Crystal; System; Functional; Remark; Result
Ga-Zn-O in the amorphous phase (Ga:Zn at. ratio 2:1); "O atom (bonded to 2 Ga and 2 Zn; 2.86 Å from the defect) at interstitial H (charge -1; as H on metal; nearest metals Ga at 1.5 Å, Zn at 2.4 Å, Ga at 2.5 Å, Ga at 2.9 Å and Ga at 3.3 Å)"; DFT-r2SCAN; "such values missed their lab check; a learned potential made the glass; usually not the lowest form at this charge"; "NQCC C_Q for ¹⁷O 2.16 MHz; asymmetry ηQ of the quadrupole coupling tensor 0.39"
amorphous Ga2O3 (a-Ga2O3); "O atom (bonded to 4 Ga; to 3 Ga without the defect; 2.64 Å from the defect) at an O vacancy (charge +2; the missing O was bonded to 3 Ga; nearest metals Ga at 1.9 Å, Ga at 1.9 Å, Ga at 2.0 Å, Ga at 3.1 Å and Ga at 3.2 Å)"; LAK on r2SCAN geometries; "such values missed their lab check; a learned potential made the glass"; NQCC C_Q for ¹⁷O 4.53 MHz
amorphous mixed oxide of indium, gallium and zinc in the atomic proportions 1:3:6; "O atom (of a hydroxyl; neighbours Zn at 1.96 Å (which has 3 O), In at 2.12 Å (6 O); H at 0.984 Å; 0.98 Å from the defect) at interstitial H (charge -1; as a hydroxyl; nearest metals Zn at 2.3 Å, Zn at 2.3 Å, Zn at 2.6 Å, Zn at 2.7 Å and In at 2.8 Å)"; DFT-r2SCAN; "such values missed their lab check; a learned potential made the glass; metals trap two of the electrons, and in HSE06 such forms are almost never as stable as charge +1; the sign means little, as η is near 1"; "NQCC C_Q for ¹⁷O 5.28 MHz; asymmetry ηQ of the quadrupole coupling tensor 0.86"
Ga-Zn-O in the amorphous phase (Ga:Zn at. ratio 5:1); "O atom (bonded to 2 Ga and 1 Zn; 3.32 Å from the defect) at an O vacancy holding two H (charge 0; as two H on metals; the missing O was bonded to 3 Ga; nearest metals Ga at 1.7 Å, Ga at 1.9 Å, Ga at 2.1 Å, Zn at 2.9 Å and Ga at 3.0 Å)"; HSE06 on r2SCAN geometries; "such values missed their lab check; a learned potential made the glass"; NQCC C_Q for ¹⁷O 5.06 MHz
amorphous In-Ga-Zn oxide (In:Ga:Zn = 2:1:3); "O atom (bonded to 2 In and 1 Ga; 3.77 Å from the defect) at interstitial H (charge -1; as H on metal; nearest metals Zn at 1.7 Å, Ga at 1.8 Å, In at 2.6 Å, Ga at 3.0 Å and Zn at 3.0 Å)"; LAK on r2SCAN geometries; "such values missed their lab check; a learned potential made the glass; usually not the lowest form at this charge"; NQCC C_Q for ¹⁷O 4.69 MHz
amorphous mixed oxide of indium, gallium and zinc in the atomic proportions 2:3:1; "O atom (bonded to 1 In, 1 Ga and 2 Zn; 3.81 Å from the defect) at an O vacancy (charge 0; the missing O was bonded to 1 In and 2 Ga; nearest metals In at 1.3 Å, Ga at 1.8 Å, Ga at 2.4 Å, In at 3.3 Å and Zn at 3.5 Å)"; HSE06 on r2SCAN geometries; "such values missed their lab check; a learned potential made the glass; the sign means little, as η is near 1"; NQCC C_Q for ¹⁷O -2.66 MHz
amorphous In-Ga oxide (In:Ga = 1:2); "O atom (bonded to 1 In and 2 Ga; 3.34 Å from the defect) at an O vacancy holding one H (charge +1; as H on metal; the missing O was bonded to 1 In and 2 Ga; nearest metals Ga at 1.9 Å, In at 2.3 Å, Ga at 2.5 Å, Ga at 2.8 Å and Ga at 3.5 Å)"; LAK on r2SCAN geometries; "such values missed their lab check; a learned potential made the glass; the sign means little, as η is near 1"; NQCC C_Q for ¹⁷O 4.94 MHz
amorphous InGaZnO4 (a-InGaZnO4); "O atom (bonded to 2 In and 1 Ga; 3.02 Å from the defect) at an O vacancy holding one H (charge -1; as H on metal; the missing O was bonded to 3 In; nearest metals In at 1.7 Å, In at 1.8 Å, In at 2.2 Å, Zn at 3.1 Å and In at 3.2 Å)"; HSE06 on r2SCAN geometries; "such values missed their lab check; a learned potential made the glass; it may ionize in a larger cell; metals trap two of the electrons, and in HSE06 such forms are almost never as stable as charge +1"; NQCC C_Q for ¹⁷O 4.73 MHz
amorphous mixed oxide of indium, gallium and zinc in the atomic proportions 1:2:1; "O atom (neighbours Ga at 1.87 Å (which has 5 O), Ga at 1.88 Å (3 O), In at 2.08 Å (5 O); 2.57 Å from the defect) at an O vacancy (charge 0; the missing O was bonded to 1 In and 2 Ga; nearest metals Ga at 1.6 Å, Ga at 1.6 Å, In at 2.9 Å, Ga at 3.1 Å and Zn at 3.1 Å)"; HSE06 on r2SCAN geometries; "such values missed their lab check; a learned potential made the glass"; "NQCC C_Q for ¹⁷O 4.37 MHz; asymmetry ηQ of the quadrupole coupling tensor 0.19"
amorphous mixed oxide of indium, gallium and zinc in the atomic proportions 3:2:1; O atom (bonded to 2 In and 2 Ga at 1.84 to 2.51 Å), defect-free, quenched sample 4; LAK on r2SCAN geometries; "such values missed their lab check; a learned potential made the glass; the sign means little, as η is near 1"; NQCC C_Q for ¹⁷O 3.07 MHz
amorphous In-Ga oxide (In:Ga = 1:5); "O atom (bonded to 1 In and 2 Ga; 3.80 Å from the defect) at interstitial H (charge +1; as a hydroxyl; nearest metals Ga at 2.2 Å, Ga at 2.5 Å, In at 2.6 Å, Ga at 2.8 Å and Ga at 3.0 Å)"; DFT-r2SCAN; "such values missed their lab check; a learned potential made the glass"; "NQCC C_Q for ¹⁷O 6.85 MHz; asymmetry ηQ of the quadrupole coupling tensor 0.28"
In-Ga-O in the amorphous phase (In:Ga at. ratio 2:1); "O atom (bonded to 3 In and 1 Ga; 2.51 Å from the defect) at an O vacancy holding one H (charge +1; as H on metal; the missing O was bonded to 3 In and 1 Ga; nearest metals In at 2.2 Å, In at 2.2 Å, In at 2.2 Å, Ga at 2.3 Å and Ga at 4.0 Å)"; LAK on r2SCAN geometries; "such values missed their lab check; a learned potential made the glass"; NQCC C_Q for ¹⁷O 2.92 MHz
amorphous mixed oxide of indium, gallium and zinc in the atomic proportions 1:4:1; "O atom (bonded to 3 Ga; 2.84 Å from the defect) at interstitial H (charge +1; as a hydroxyl; nearest metals Ga at 2.4 Å, Zn at 2.5 Å, In at 2.6 Å, In at 2.8 Å and Zn at 3.4 Å)"; HSE06 on r2SCAN geometries; "such values missed their lab check; a learned potential made the glass"; NQCC C_Q for ¹⁷O 5.77 MHz
Ga-Zn-O in the amorphous phase (Ga:Zn at. ratio 1:1); O atom (bonded to 4 Zn at 1.93 to 2.15 Å), defect-free, quenched sample 6; LAK on r2SCAN geometries; "such values missed their lab check; a learned potential made the glass"; NQCC C_Q for ¹⁷O -3.27 MHz
amorphous In-Zn oxide (In:Zn = 1:2); "O atom (bonded to 3 In and 1 Zn; 3.93 Å from the defect) at an O vacancy (charge 0; the missing O was bonded to 4 Zn; nearest metals Zn at 1.6 Å, Zn at 1.7 Å, Zn at 1.8 Å, Zn at 2.4 Å and Zn at 3.4 Å)"; HSE06 on r2SCAN geometries; "such values missed their lab check; a learned potential made the glass"; NQCC C_Q for ¹⁷O -2.00 MHz
amorphous In-Ga-Zn oxide (In:Ga:Zn = 1:1:2); "O atom (bonded to 2 In and 1 Ga; 2.96 Å from the defect) at interstitial H (charge -1; as a hydroxyl; nearest metals Zn at 2.5 Å, Zn at 2.6 Å, Zn at 2.6 Å, Zn at 2.6 Å and In at 2.7 Å)"; HSE06 on r2SCAN geometries; "such values missed their lab check; a learned potential made the glass; it may ionize in a larger cell; metals trap two of the electrons, and in HSE06 such forms are almost never as stable as charge +1; includes a lasting rearrangement of the glass"; NQCC C_Q for ¹⁷O 5.13 MHz